First-principles data

Formula  Space group  Case  Functional  Strain component in the direction normal to (0001) [%]
Si4GeSn3  P3m1, trigonal  -0.8% biaxial strain in the (0001) plane  DFT-r2SCAN  0.307
SnSi7C2Ge6  R3m  +0.8% biaxial strain in the (0001) plane  DFT-r2SCAN  -0.263
MgZn6S6Se  R3m, rhombohedral  +1% biaxial strain in the (0001) plane  DFT-r2SCAN  -0.616
Ag9InSn2  P-6m2, hexagonal  -1.5% biaxial strain in the (0001) plane  DFT-r2SCAN  1.076
TiV3C3  R3m  -1.5% biaxial strain in the (0001) plane  DFT-r2SCAN  1.105
Nb4GaC3  P63/mmc  -1.6% biaxial strain in the (0001) plane  DFT-r2SCAN  1.335
hexagonal Ge2Bi2Te5  -  -2.4% biaxial strain in the (0001) plane  r2SCAN+rVV10  2.300
ZnAl2Se4  R-3m, rhombohedral  +3% biaxial strain in the (0001) plane  HSE06+D3  -1.576
ScZnGaO4  R3m, rhombohedral  +2.4% biaxial strain in the (0001) plane  DFT-r2SCAN  -2.243
HfTe2  P6_3mc, hexagonal  -0.8% biaxial strain in the (0001) plane  r2SCAN+D3(BJ)  0.428
SnCd4Se4Te  R3m, rhombohedral  +0.8% biaxial strain in the (0001) plane  DFT-r2SCAN  -0.735
TaNb6WC4  P3m1, trigonal  +0.5% biaxial strain in the (0001) plane  DFT-r2SCAN  -0.292
In3Ga4SbAs6  R3m, rhombohedral  +1% biaxial strain in the (0001) plane  DFT-r2SCAN  -0.504
Mo3S4Te2  P3m1, trigonal  -3% biaxial strain in the (0001) plane  r2SCAN+D3(BJ)  1.071
W2MoVTe8  P3m1  +0.75% biaxial strain in the (0001) plane  r2SCAN+rVV10  -0.410
Zr4S2Se5Te  P3m1  -0.75% biaxial strain in the (0001) plane  r2SCAN+D3(BJ)  0.341
TaWMo2C4  P3m1, trigonal  +2% biaxial strain in the (0001) plane  DFT-r2SCAN  -0.690
Mn5Si3  P63/mcm  -1% biaxial strain in the (0001) plane  DFT-r2SCAN  0.624
Hf2Sn3Te10  P-3m1, trigonal  +1% biaxial strain in the (0001) plane  r2SCAN+D3(BJ)  -1.189
Mo2SSe3  P3m1, trigonal  +1.5% biaxial strain in the (0001) plane  r2SCAN+D3(BJ)  -0.609
SrCuTeO6  P-31c, trigonal  +2.4% biaxial strain in the (0001) plane  DFT-r2SCAN  -2.268
MgZn2O3  P-3m1  +0.8% biaxial strain in the (0001) plane  DFT-HSE06  -0.500
CaGe2P2  R-3m, rhombohedral  -0.8% biaxial strain in the (0001) plane  DFT-r2SCAN  0.557
CGe13Si2  P3m1, trigonal  +2% biaxial strain in the (0001) plane  DFT-r2SCAN  -0.535
La5Y3Sb8  R-3m, rhombohedral  +2.25% biaxial strain in the (0001) plane  DFT-r2SCAN  -2.058
BaTiAs2O8  P-3, trigonal  +3% biaxial strain in the (0001) plane  DFT-HSE06  -2.766
Rh3Pb2S2  R-3m  +1.6% biaxial strain in the (0001) plane  DFT-r2SCAN  -1.388
Cd2Mg6S5Te3  P3m1, trigonal  -0.5% biaxial strain in the (0001) plane  DFT-HSE06  0.390
YScIn2N4  R3m, rhombohedral  +1% biaxial strain in the (0001) plane  DFT-r2SCAN  -0.520
In4Ga2N3As3  P3m1, trigonal  +2.25% biaxial strain in the (0001) plane  DFT-r2SCAN  -1.415
Sb4TeSe3Cl4  P3m1, trigonal  -0.8% biaxial strain in the (0001) plane  HSE06+D3  0.599
Ca2AuO2Cl  R-3m  -2% biaxial strain in the (0001) plane  DFT-HSE06  1.306